First-principles data

tetragonal Cu₂CrSe₄ in P4̄2m (orbitals: Cr Cu Se) was studied in r2SCAN+rVV10, where its relative Se-p weight at the conduction band edge of the isolated layer equals 14 %.
Sb2SiTe4 in R-3m was studied in HSE06+D3, where its V/N equals 28 A^3/atom.
A cobalt atom occupying an aluminum lattice site (Co_Al) in tetragonal S12A7 in I4̄ was studied in the study of a defect in HSE06 (in r2SCAN's lattice), where its depth of the defect donor level from the conduction band edge (HSE06 hybrid functional) equals 2.76 eV, its defect acceptor charge transition level (CTL) relative to EV from the HSE06 hybrid functional equals 1.36 eV and its min(ET − EV, EC − ET) for the deepest defect level in HSE06 equals 1.36 eV.
Within r²SCAN, tetragonal CaPd₂In₇ in I4/mmm is found to have a shear modulus μ of 30 GPa and a Young's modulus of 78 GPa.
Within r2SCAN+rVV10, monoclinic Ac₃SnSe₂ in C2/c is found to have a shear modulus μ of 32 GPa and a Young's modulus of 80 GPa.
Within r²SCAN, trigonal W₂Ga in P3̄m1 is found to have a D_calc of 15.64 g cm⁻³, an energy relative to competing phases of 233 meV per atom, a cohesive energy (E_coh) of 6.07 eV/atom and a D(EF) of 0.57 per eV per atom.
Within HSE06, NaMgN in P4/nmm is found to have a computed energy band gap of 1.9 eV.
The (210) surface of Ta3Rh in Pm-3n was studied in PBEsol, where its surface formation energy equals 3.1 J m-2.
ZrOsSi in P-62m was studied in r²SCAN, where its shear modulus μ equals 119 GPa and its Young's modulus equals 304 GPa.
Within HSE06+D3, tetragonal silver zinc tin sulfide in I4̄2m is found to have an E_f of -0.5 eV/atom.
the orthorhombic Ba₃MgTl(011) surface in Pmc2₁ was studied in r2SCAN+rVV10, where its surface formation energy equals 0.5 J m-2.
tetragonal Tb₂MgGa₂ in P4/mbm was studied in r²SCAN, where its shear modulus μ equals 42 GPa and its Young's modulus equals 104 GPa.